Calculated properties

Compound & System & Method & Remark & Transition-state energy referenced to the reactants at infinite separation [eV] & Activation barrier from the adsorbed state [eV] & E(adsorbed products) − E(separated reactants) [eV] & Overall reaction energy, separated reactants to separated products [eV] \\
\hline
amorphous SiO$_2$ surface with an OH density of 4.1 nm⁻² & reaction O-H* + MoO2Cl2 → O-MoO2Cl* + HCl at a full inhibitor layer of trimethoxy(propyl)silane (bound by Si(nPr)(OMe)3 + H* → SiC5H13O2* + CH4O; 2.8 per nm²), less one molecule per cell,, 1.45 nm² cell & optB88-vdW//r2SCAN+rVV10 & not checked against measurements; one patch of a glass that a learned potential made; the slab has a lower form & -0.07 & 0.87 & -0.77 & -0.33 \\